At the PBEsol level, ferroelectric LiNbO3 (R3c) shows a frequency of the lowest Γ-point optical mode (negative values denote imaginary frequencies) of 147.9 cm⁻¹, a mean phonon thermal conductivity κph at a temperature of 300 K of 4.070 W/(m K), an in-plane (⊥ c) lattice thermal conductivity at room temperature of 3.605 W/(m K), a c-axis lattice thermal conductivity at room temperature of 5.001 W/(m K) and an orientation-averaged phonon thermal conductivity at room temperature for isotopically pure material of 4.076 W/(m K). Experimentally, it has a thermal conductivity of 4.6 W/(m K), a thermal conductivity of 4.5 W/(m K) (single crystal, in the basal plane, 300 K) and a thermal conductivity of 4.4 W/(m K) (single crystal, along c, 300 K).